Computed values

| formula | space group | experiment | functional | result |
|---|---|---|---|---|
| Ti2Nb2CN3 | Pmmm | - | DFT (PBEsol) | volume 10.1 Å³/atom |
| gamma-CuI | F-43m | a = 6.051 Å (marshite, sphalerite type, 299 K, X-ray diffraction), density = 5.63 g/cm³ (marshite) | DFT (PBEsol) | lattice constant a 5.943 Å; density 6.028 g/cm³; mean distance to the nearest neighbour 2.573 Å; shortest distance from I to its first shell of neighbours 2.573 Å; longest distance from I to its first shell of neighbours 2.573 Å |